Simulation summary

Calculations on Ge3Si4C3 (Cm) with DFT-HSE06 yield a density of electronic states g(E) within roughly 0.4 eV on either side of the Fermi level of 0.078 states/eV per atom.